| crystal | space group | functional | average volume per atom [Å³ per atom] |
|---|---|---|---|
| Zr₃AlC | Pm3̄m, no. 221 | DFT (r2SCAN) | 18 |
| GaNbI8 | C2/m | r²SCAN+U | 44 |